r²SCAN run on La2W3Si4 [P21/c] finished: colour parameter L* = 75, CIE a* = 0.00, colour coordinate b* = 0.00, chroma C* = 1